Calculated properties

* LuCrB4 in Cmmm: vdW-DF-cx calculated electronic band gap 0.00 eV
* C6H4F4Cl2N2 in #2: HSE06+D3 calculated electronic band gap 4.63 eV